Br-covered Cu(110) at a coverage of 8.4 Br atoms/nm², starting from the clean surface, periodic surface cell, 0.72 nm² in area
functional: rev-vdW-DF2//r2SCAN+rVV10
remark: r2SCAN+rVV10 missed its lab check on level shifts
φ: 5.35 eV
ΔWF vs. unmodified surface: 0.63 eV

N(CH3)2* on Co/Si-terminated CoSi(100), slab area 1.17 × 10⁻¹⁴ cm² per cell
functional: rev-vdW-DF2
work function at a coverage of 3.4 per nm²: 3.45 eV
mean atoms-in-molecules (Bader) net charge per adsorbate at 3.4 per square nanometre: -0.66 e
work function at a coverage of 4.3 per nm²: 3.36 eV
mean atoms-in-molecules (Bader) net charge per adsorbate at 4.3 per square nanometre: -0.68 e
work function at a coverage of 5.1 per nm²: 3.19 eV
mean atoms-in-molecules (Bader) net charge per adsorbate at 5.1 per square nanometre: -0.68 e

TiN [Fm-3m], free-standing 0.63 nm diameter [111] nanowire, 24 atoms per repeat, as Ti12N12
functional: RPBE on rescaled r2SCAN geometries
remark: this method missed its lab check on elements' work functions
electron work function: 3.16 eV

nickel disilicide [Fm-3m, No. 225], freestanding 1.24-nm-thick (111)-oriented thin film, 12 atomic layers, Si termination top and bottom, bulk-truncated d12(Si–Ni) = 0.78 Å, ordered Cl adatoms (8 nm⁻²) on the top face only
functional: PBEsol on rescaled r2SCAN geometries
remark: this method missed its lab check on elements' work functions
average work function of the top and bottom surfaces: 5.01 eV

an adlayer of CHC on Al/Ru-terminated RuAl(110), 1.01 nm² cell
functional: rev-vdW-DF2
work function at a coverage of 3.9 per nm²: 4.75 eV
mean atoms-in-molecules (Bader) net charge per adsorbate at 3.9 per square nanometre: -1.46 e
work function at a coverage of 4.9 per nm²: 4.58 eV
mean atoms-in-molecules (Bader) net charge per adsorbate at 4.9 per square nanometre: -1.23 e
work function at a coverage of 5.9 per nm²: 4.38 eV
mean atoms-in-molecules (Bader) net charge per adsorbate at 5.9 per square nanometre: -1.06 e

Ru(0001) slab with a SiH adsorbate layer, slab area 1.02 × 10⁻¹⁴ cm² per cell
functional: rev-vdW-DF2
remark: lies above a mixture of thinner and denser layers in rev-vdW-DF2
work function at a coverage of 3.9 per nm²: 4.83 eV
mean atoms-in-molecules (Bader) net charge per adsorbate at 3.9 per square nanometre: 0.46 e

an adlayer of atomic F on Rh(111), 1.01 nm² cell
functional: rev-vdW-DF2
work function at a coverage of 1.0 per nm²: 5.60 eV
mean atoms-in-molecules (Bader) net charge per adsorbate at 1.0 per square nanometre: -0.61 e
work function at a coverage of 4.0 per nm²: 6.06 eV
mean atoms-in-molecules (Bader) net charge per adsorbate at 4.0 per square nanometre: -0.60 e
work function at a coverage of 6.0 per nm²: 6.64 eV
mean atoms-in-molecules (Bader) net charge per adsorbate at 6.0 per square nanometre: -0.58 e

S-covered Ni(111) at a coverage of 9.6 S atoms/nm², starting from the clean surface, periodic surface cell, 0.62 nm² in area
functional: r2SCAN+rVV10
remark: a rebuilt layer, which a real surface needn't reach; its electronic state is in doubt; this method missed its lab check on level shifts
φ: 5.02 eV
ΔWF vs. unmodified surface: 0.08 eV

pseudomorphic Fe film on W(110), 2 ML
functional: r2SCAN+rVV10
E_vac − EF: 4.16 eV
shortest adlayer–W(substrate) interatomic distance, first adlayer: 2.57 Å
Bader partial charge per atom in the first layer: -0.03 e
absolute Hirshfeld spin moment per atom of the top layer: 3.06 Bohr magnetons
top-layer d-band center, εd − EF: -1.16 eV

an adlayer of NO on Ru/Si-terminated CsCl-type RuSi(110), 0.97 nm² cell
functional: rev-vdW-DF2
work function at a coverage of 1.0 per nm²: 5.06 eV
mean atoms-in-molecules (Bader) net charge per adsorbate at 1.0 per square nanometre: -0.27 e
work function at a coverage of 4.1 per nm²: 5.05 eV
mean atoms-in-molecules (Bader) net charge per adsorbate at 4.1 per square nanometre: -0.67 e
work function at a coverage of 6.2 per nm²: 5.25 eV
mean atoms-in-molecules (Bader) net charge per adsorbate at 6.2 per square nanometre: -0.79 e

titanium aluminide [P4/mmm, No. 123], isolated [001] nanowire with a diameter of 0.45 nm, made, indices of the four-atom cell, 4 atoms per repeat, as Al2Ti2
functional: r2SCAN meta-GGA
remark: this method missed its lab check on elements' work functions; magnetic here, unlike the bulk, perhaps spuriously
electron work function: 3.47 eV

H-covered W(110) at a coverage of 28.3 H atoms/nm², starting from the clean surface, periodic surface cell, 0.85 nm² in area
functional: rev-vdW-DF2//r2SCAN+rVV10
remark: r2SCAN+rVV10 missed its lab check on level shifts
φ: 4.56 eV
ΔWF vs. unmodified surface: -0.44 eV